Simulation summary

Formula  Symmetry  Theory  Remark  Formation energy [eV per atom]
SnCdPb4Te6  #164  N12  -  -0.28
ZnRuK2C6N6  #225  HSE06  -  -0.18
Sr2ZnO2Br2  C2/m  r2SCAN+D3(BJ)-ATM  -  -2.50
InGa2BP4  Cm  r2SCAN+D3(BJ)-ATM+SOC  -  -0.27
ZrAl2O5  #63  WC  doubtful: it includes the strain energy of another functional's geometry  -3.16
RuPdCaSi2  #119  PBEsol  -  -0.81
Ag6S2Se  I4/mmm  HSE06  -  -0.11
Zr3Cu2AuAl3  P-62m  PET-MAD-S 1.6 (machine-learned potential)  -  -0.51
Ti3V  #225  r²SCAN  -  0.10
Zr3TiSSe7  #156  vdW-DF-cx  -  -1.41
Y4N2S2Se  #12  PET-OMat-S (machine-learned potential)  -  -1.94
AlRuHf4C2  #187  LDA  -  -0.66